CoPd3 (#123), Ag substitutional on Pd (AgPd) (next to 12 Pd), 1 in 24 by HSE12s (remark: doubtful) -> net spin moment of the cell 25.24 μB
cubic Sc2O3 (Ia-3), H substituting for O, 1 in 24 by r2SCAN meta-GGA (remark: doubtful: the cell isn't fully relaxed) -> net spin moment of the cell 1 μB, largest spin moment on one atom 0.159 μB
KPbIrH6 (P3m1), neutral K vacancy, 72-atom cell by TASK -> net spin moment of the cell 1 μB, largest spin moment on one atom 0.162 μB
I4Te (#2), Se substitutional on I (SeI) (1-fold site), 1 in 24 by rVV10 (remark: doubtful: the moment doesn't fit the electron count, so bands are partly filled on this k-mesh) -> net spin moment of the cell 0.778 μB, largest spin moment on one atom 0.155 μB
MgLa3AlS7 (P63), P substituting for S (site 3 of 3), 1 in 14 by r2SCAN+rVV10 -> net spin moment of the cell 1 μB, largest spin moment on one atom 0.417 μB
Ni5Sn (#155), neutral Sn on the Ni site (SnNi) (next to 10 Ni and 2 Sn), 24-atom cell by GGA-PBEsol (remark: doubtful) -> net spin moment of the cell 0.000 μB
MgAl4O7 (C2/c), Zn substituting for Al (site 2 of 2), 1 in 16 by HLE17 -> net spin moment of the cell 1.001 μB, largest spin moment on one atom 0.334 μB
MgO3V (#63), C substitutional on O (C_{O}) (4-fold site), 1 in 18 by r2SCAN meta-GGA -> net spin moment of the cell 4 μB, largest spin moment on one atom 0.788 μB
CdGeO4Zn (#8), neutral F interstitial (F_{i}), 28-atom cell by DFT-LDA (remark: doubtful) -> net spin moment of the cell 0.000 μB, largest spin moment on one atom 0.000 μB
MgO6WZn2 (#146), neutral H interstitial (H_{i}), 40-atom cell by TASK (remark: doubtful: a missing or small moment may come from starting with too little spin, or none) -> net spin moment of the cell 0.052 μB, largest spin moment on one atom 0.055 μB
Rb3NiF7 (P4/mbm), neutral Rb interstitial, 44-atom cell by r2SCAN+rVV10 -> net spin moment of the cell 1 μB, largest spin moment on one atom 0.428 μB
monoclinic LaO4V, Gd substitutional on vanadium (Gd_{V}), 1 in 4 by r2SCAN meta-GGA -> net spin moment of the cell 5 μB, largest spin moment on one atom 6.609 μB
Bi2KMg2Na (#99), Ge substitutional on Bi (GeBi) (site 1 of 2), 1 in 8 by AM05 (remark: doubtful) -> net spin moment of the cell 0.267 μB, largest spin moment on one atom 0.072 μB
N2ScY (#47), neutral Y monovacancy (VY) (site 1 of 2), 24-atom cell by r2SCAN meta-GGA (remark: doubtful: the moment doesn't fit the electron count, so bands are partly filled on this k-mesh) -> net spin moment of the cell 2.032 μB, largest spin moment on one atom 0.257 μB
KMgCl3 (P4/mbm), Se substituting for Cl (4-fold site), 1 in 24 by vdW-DF-cx -> net spin moment of the cell 1 μB, largest spin moment on one atom 0.819 μB
BK2LiO3 (#1), N substitutional on O (NO) (site 3 of 3), 1 in 18 by GGA-PBEsol -> net spin moment of the cell 1 μB, largest spin moment on one atom 0.422 μB